DFT results

formula  space group  case  method  remark  result
clean c-TaN(100) with a distorted structure  -  Cl atom (bonded to Si, and to Ta of the surface; Cl-Si 2.50 Å, Cl-surface Ta 2.52 Å; one of 3 alike) of intact adsorbed Si2Cl6, surface coverage 0.65 nm⁻²  r2SCAN on r2SCAN+rVV10 geometries  the thin slab distorts; the surface is metastable, as it has a lower form; partly dissociated, with a bond stretched by over 18%  ground-state partial charge on Cl from Bader analysis -0.66 e; Cl Bader charge (core-hole state, incl. hole charge) -0.03 e; increase in the adsorbate's Bader electron population with the core hole (an overestimate of the charge transfer) 0.55
α-cristobalite SiO2(101) with 4.9 Q³ silanols/nm²  -  Cl atom (in C6H18ClInSbSi2; bonded to In; accepting an H bond from O) of the adsorbed product of the step O-InCl2* + Sb(SiMe3)3 → O-InCl(Sb(SiMe3)2)* + SiMe3Cl (earlier: InCl3 monomer binds at O-H and loses Cl as HCl), surface coverage 0.61 nm⁻²  r2SCAN on r2SCAN+rVV10 geometries  the product may have lower forms; less sure, as electrons probably drifted into a level that the hole pulls down  Cl Bader charge (core-hole state, incl. hole charge) 0.07 e; increase in the adsorbate's Bader electron population with the core hole (an overestimate of the charge transfer) 0.12
clean (100) surface of germanium with p(2×2) ordering of buckled dimers  -  Cl atom (bonded to Ta; Cl-Ta 2.33 Å; one of 3 alike) of intact adsorbed TaCl5, surface coverage 0.78 nm⁻²  r2SCAN on r2SCAN+rVV10 geometries  less sure, as electrons probably drifted into a level that the hole pulls down  Cl Bader charge (core-hole state, incl. hole charge) 0.04 e; increase in the adsorbate's Bader electron population with the core hole (an overestimate of the charge transfer) 0.29
adsorbate-free Ir (111) facet  -  Cl atom (in Cl4Mo; bonded to Mo, and to Ir of the surface; one of 3 alike) of the adsorbed product of the step MoCl5 → MoCl4* + Cl*, surface coverage 0.98 nm⁻²  r2SCAN on r2SCAN+rVV10 geometries  the product may have lower forms  ground-state partial charge on Cl from Bader analysis -0.45 e; Cl Bader charge (core-hole state, incl. hole charge) 0.01 e; increase in the adsorbate's Bader electron population with the core hole (an overestimate of the charge transfer) 0.71; spread of the Cl 2p3/2 initial-state shifts across like atoms (highest minus lowest) 0.23 eV
clean Si0.5Ge0.5(100)-p(2×2) with buckled dimers  -  Cl atom (in Cl3Ti; bonded to Ti, and to Si of the surface; one of 2 alike) of reacted TiCl4 (split into Cl3Ti (on Ge and Si) and Cl (on Si)), surface coverage 0.82 nm⁻²  r2SCAN on r2SCAN+rVV10 geometries  one random arrangement of the alloy; other products may be lower  ground-state partial charge on Cl from Bader analysis -0.72 e; Cl Bader charge (core-hole state, incl. hole charge) -0.06 e; increase in the adsorbate's Bader electron population with the core hole (an overestimate of the charge transfer) 0.29; spread of the Cl 2p3/2 initial-state shifts across like atoms (highest minus lowest) 0.07 eV
α-Al2O3  R-3c  Cl_{O}-F_{O}, charge -2, atom: Cl with 4 Al at 2.19 to 2.48 Å, 1 F at 2.34 Å and 5 O at 2.69 to 2.71 Å, part of the defect  r2SCAN  leaves out electrons in basins with no nucleus  ground-state q_Bader(Cl) -0.92 e
AlN(10-10), with one F on each top Al and one H on each top N  -  Cl atom (in BCl2; bonded to B; one of 2 alike) of reacted BCl3 (split into BCl2F (with F from the slab, with no bond to the surface) and Cl (on Al)), surface coverage 1.08 nm⁻²  r2SCAN on r2SCAN+rVV10 geometries  other products may be lower  ground-state partial charge on Cl from Bader analysis -0.68 e; Cl Bader charge (core-hole state, incl. hole charge) 0.09 e; increase in the adsorbate's Bader electron population with the core hole (an overestimate of the charge transfer) 0.11; spread of the Cl 2p3/2 initial-state shifts across like atoms (highest minus lowest) 0.10 eV
hydroxylated wurtzite ZnO(0001) (5.6 bridging OH/nm²)  -  Cl atom (in ClF2; bonded to 2 F, and to O of the surface) of reacted ClF3 (split into ClF2 (on O and Zn) and F (on Zn)), surface coverage 0.92 nm⁻²  r2SCAN on r2SCAN+rVV10 geometries  the slab has an unscreened polarization field; other products may be lower; less sure, as electrons probably drifted into a level that the hole pulls down  Cl Bader charge (core-hole state, incl. hole charge) 0.99 e; increase in the adsorbate's Bader electron population with the core hole (an overestimate of the charge transfer) 1.01
hydroxylated monoclinic HfO2(001), with 7.6 bridging OH per nm²  -  Cl atom (bonded to B, and to Hf of the surface) of intact adsorbed BCl3, coverage 0.95 per nm²  r2SCAN on r2SCAN+rVV10 geometries  -  ground-state partial charge on Cl from Bader analysis -0.68 e; Cl Bader charge (core-hole state, incl. hole charge) 0.04 e; increase in the adsorbate's Bader electron population with the core hole (an overestimate of the charge transfer) 0.17
clean (100) surface of silicon with p(2×2) ordering of buckled dimers  -  Cl atom (in Cl3W; bonded to W, and to Si of the surface; one of 2 alike) of reacted WCl5 (split into Cl3W (on Si) and 2 × Cl (on Si)), surface coverage 0.85 nm⁻²  r2SCAN on r2SCAN+rVV10 geometries  other products may be lower  ground-state partial charge on Cl from Bader analysis -0.67 e; Cl Bader charge (core-hole state, incl. hole charge) -0.05 e; increase in the adsorbate's Bader electron population with the core hole (an overestimate of the charge transfer) 0.32
W  Pm-3n  interstitial Cl diffusion, at the highest-energy saddle point for 3D diffusion, Cl coordinated by 5 W  r2SCAN  -  Cl Bader charge -1.01 e; V_Bader(Cl) 12.7 Å^3
clean (0001) surface of β-Si3N4  -  Cl atom (bonded to N of the surface) of reacted ClF3 (split into Cl (on N) and 3 × F (on Si)), surface coverage 0.67 nm⁻²  r2SCAN on r2SCAN+rVV10 geometries  the surface is metastable, as it has a lower form; other products may be lower  ground-state partial charge on Cl from Bader analysis 0.03 e
pristine hexagonal La2O3(0001)  -  Cl atom (bonded to 2 La of the surface) of reacted SiHCl3 (split into Cl2HSi (on La and O) and Cl (on La)), surface coverage 0.83 nm⁻²  r2SCAN on r2SCAN+rVV10 geometries  other products may be lower  ground-state partial charge on Cl from Bader analysis -0.78 e